Simulation summary

| Crystal | Symmetry | System | Theory | Remark | Result |
|---|---|---|---|---|---|
| aminated (001) surface of monoclinic HfO₂ with 3.8 bridging NH₂ and 3.8 bridging OH groups per nm² | - | surface Hf atom (bonded to 5 O and N, and to O of the adsorbate; 1.2 Å below the adsorbate-free surface's top heavy atom) beside intact adsorbed acetylacetone (enol), adsorbed at a surface density of 0.95 × 10¹⁴ per cm² | r2SCAN ΔSCF on r2SCAN+rVV10 geometries | its lab check passed, but had no case like this; the surface is metastable, as it has a lower form; at best metastable, as a reacted form is lower; less sure for a transition metal in a compound | Hf 4f7/2 BE shift from the substrate signal -0.04 eV; Hf 4f7/2 XPS shift due to initial-state effects, measured from the substrate's own peak -0.18 eV; final-state component of the Hf 4f7/2 CLS (referenced to the substrate line) 0.14 eV |
| 4H-SiC | P63mc | C on Si's site next to vanadium (V, which isn't a vacancy) on Si's site, 4H polytype, charge 0, spin 1/2, on the quasi-cubic site of Si and the quasi-cubic site of Si, about C1 symmetry | DD-PBE0 on HSE06 geometries | - | combined contribution of all carbon atoms to the net spin magnetisation -0.04 electrons; combined contribution of all silicon atoms to the net spin magnetisation 0.06 electrons; combined contribution of all vanadium atoms to the net spin magnetisation 0.98 electrons |
| amorphous indium gallium zinc oxide with an atomic ratio of In:Ga:Zn = 1:3:6 | - | O atom (neighbours Ga at 1.85 Å (which has 4 O), Zn at 2.01 Å (3 O), Zn at 2.07 Å (5 O), Ga at 2.13 Å (5 O); 2.76 Å from the defect) at an O vacancy (charge 0; the missing O was bonded to 1 Ga and 3 Zn; nearest metals Zn at 1.7 Å, Zn at 1.7 Å, Zn at 1.9 Å, Ga at 2.1 Å and Ga at 3.3 Å), 1 eV line broadening, absolute energy scale set by the measured peak of ZnO | r2SCAN with half a core hole | such values missed their lab check; a learned potential made the glass | onset energy of the oxygen K-edge NEXAFS spectrum at the 0.25 Mb level 532.06 eV; O K-edge XAS centroid (528–548 eV) 538.95 eV; X-ray absorption peak energy Ep (O K edge, 1st of 3 peaks) 534.2 eV; absorption peak position E_peak at the O K edge (peak 2 of 3) 539.9 eV; oxygen K-edge NEXAFS peak position (3rd peak out of 3) 546.2 eV |
| Al(CH₃)(ads) → Al(ads) + CH₃(ads) on Pt(111) | - | - | non-spin-polarized r2SCAN+rVV10//rev-vdW-DF2 in VASP | the same calculation in rev-vdW-DF2 missed its lab check; these minima needn't be the lowest | forward barrier height from the neighbouring reactant-side minimum to the transition state 0.073 eV; reverse barrier from the local minimum just after the transition state 0.413 eV |
| amorphous In-Ga oxide (In:Ga = 1:2) | - | O atom (bonded to 2 In and 1 Ga; 2.39 Å from the defect) at interstitial H (charge -1; as H on metal; nearest metals Ga at 1.5 Å, Ga at 1.9 Å, Ga at 2.8 Å, In at 3.0 Å and Ga at 3.1 Å) | DFT (r2SCAN) | such values missed their lab check; a learned potential made the glass; usually not the lowest form at this charge | ¹⁷O C_Q 5.32 MHz; EFG tensor asymmetry 0.46 |
| amorphous In-Zn-O with In:Zn = 1:3 | - | O atom (bonded to 1 In and 3 Zn; 3.16 Å from the defect) at an O vacancy with one H 3.9 Å away (charge -1; as H on metal; the missing O was bonded to 1 In and 3 Zn; the metals nearest to the vacant site are Zn at 1.5 Å, Zn at 1.7 Å, Zn at 1.8 Å, Zn at 2.6 Å and Zn at 2.9 Å) | DFT (r2SCAN) | such values missed their lab check; a learned potential made the glass; metals trap two of the electrons, and in HSE06 such forms are almost never as stable as charge +1 | ¹⁷O C_Q -0.96 MHz; EFG tensor asymmetry 0.26 |
| La substituting for Si close to the interface of SiO₂ with the polar 4H-SiC surfaces | - | 3.0 Å into the amorphous SiO2 from interface 2, the C face, (000-1), of 4H-SiC against SiO2, at a site bonded to 1 C + 3 O | hybrid DFT (HSE06) | one site in one model; includes a wider rearrangement of the stack; not converged with the cell's size; this method missed its lab check | Et − Ev (+1/-1), 4H-SiC 2.03 eV; +1/-1 charge-transition level with respect to the 4H-SiC CBM, positive below it 1.11 eV; +1/-1 trap level above the valence band edge of amorphous SiO₂ 4.26 eV; energy from the +1/-1 transition level up to the amorphous SiO₂ CBM 3.21 eV |
| 90° head-to-tail DW on (011) in o-Hf₀.₅Zr₀.₅O₂ (Pca2_1) | - | a twin that exchanges b and c, by the operation (a,c,b), cations ordered in planes that alternate along a | HSE06 on r2SCAN+rVV10 geometries | not checked against measurements | domain wall energy 259.1 mJ/m²; domain-wall migration barrier for a one-step shift of the whole wall, with O staying in its cation tetrahedron 8.7 mJ/m² |
| reaction CH₃CH(CH₃)OH* → CH₃C(CH₃)OH* + H* on Ru(0001) precovered with 1.3 COD per nm² | - | 1.59 nm² cell, cod: 1,5-cyclooctadiene | RPBE//rev-vdW-DF2 | any barrier to entering the layer is left out | saddle-point energy with respect to the gaseous reactant 1.33 eV |
| 2H-MoSe₂:Te (P63/mmc, 6.25% Se-site substitution, [Te] = 2.0×10²¹ cm⁻³) | - | layered crystal in bulk form, neutral dopant superlattice, r2SCAN+rVV10 cell parameters of the undoped host, SOC excluded | r2SCAN on r2SCAN+rVV10 geometries | not checked against measurements | energy of the conduction valley at 0.25 of the way from K to H relative to the band edge in the undoped host 0.179 eV; change on doping in the energy of the conduction valley at 0.25 of the way from K to H relative to the band edge 0.075 eV; valence-band maximum minus the K valence-valley energy, undoped host 0.323 eV; shift on doping of the K hole-valley depth below the valence band maximum -0.018 eV |
| an O vacancy near the interface of Si4O5N2 on Si(001) | - | 4.7 Å into the amorphous Si4O5N2 from interface 1, total charge 0, reaction: among the atoms of Si-Si + HF, a step that breaks F-H and forms Si-H and Si-F | DFT (r2SCAN) | one path at one site in one model; the start is hardly a minimum; may include a change elsewhere in the stack; the reactants have a lower arrangement; the products have a lower arrangement; not checked against measurements | EFS − EIS -4.06 eV |
| thermal TiSi ALD on Si-terminated TiSi(210) (b < c < a) using a Ti(C₆H₆)₂/SiH₃N(CH₃)₂ pulse sequence | - | doses: 10 Pa for 2 s then 100 Pa for 10 s, with 5 s purges | a mean-field microkinetic model on RPBE//rev-vdW-DF2 (worse than guessing on published processes) | this model missed its lab check; the model has no sink for the precursor's carbon, so any that stays limits growth; no growth of TiSi; that may be false, as this functional puts deposition too far uphill | net per-cycle Si growth at 100 °C 0.00 atoms/nm²; net per-cycle Ti growth at 100 °C 0.00 atoms/nm²; net per-cycle Si growth at 200 °C 0.00 atoms/nm²; net per-cycle Ti growth at 200 °C 0.00 atoms/nm²; net per-cycle Si growth at 300 °C 0.00 atoms/nm²; net per-cycle Ti growth at 300 °C 0.00 atoms/nm² |
| RhAl | Pm-3m | Ag migration by the vacancy mechanism, on Rh's site, paired with a vacancy of Rh | optB86b-vdW on r2SCAN geometries | not checked against measurements | impurity–vacancy binding energy (positive if attractive) 0.15 eV |
| amorphous Ga-Zn oxide (Ga:Zn = 1:1) | - | Zn atom (neighbours O at 1.95, 1.99, 2.11 and 2.26 Å; nearest metal Ga at 3.04 Å; 3.37 Å from the defect) at an O vacancy (charge +2; the missing O was bonded to 2 Ga and 2 Zn; nearest metals Ga at 1.8 Å, Ga at 2.0 Å, Zn at 2.1 Å, Zn at 2.6 Å and Zn at 3.4 Å) | HSE06 ΔSCF on r2SCAN geometries | not checked against measurements; a learned potential made the glass; without the cell's charged background, about 0.2 eV higher per unit of positive charge | ΔBE(Zn 2p) relative to the Zn mean in the defect-free film 0.83 eV |
| gaseous Co(vtms)(CO)2(NO) | - | name: dicarbonyl(nitrosyl)(vinyltrimethylsilane)cobalt | ωB97M-V//ωB97X-D3(BJ) | spin-contaminated | Co 3d contribution to the orbital occupied by the extra electron at the optimized anion geometry 39 %; N 2p contribution to the orbital occupied by the extra electron at the optimized anion geometry 25 %; C 2p contribution to the orbital occupied by the extra electron at the optimized anion geometry 16 %; O 2p contribution to the orbital occupied by the extra electron at the optimized anion geometry 13 %; rms radius of the added electron's orbital at the anion equilibrium geometry 1.8 Å |
| splitting of adsorbed Ta(CH₃O)₄(NH) into adsorbed Ta(CH₃O)₄N and one hydrogen adatom on the nitrogen-terminated (101̄1) plane of epsilon-phase TaN | - | - | rev-vdW-DF2 | this method puts whole depositions too far uphill | reaction energy E_rxn, non-interacting separate adsorbates -0.82 eV |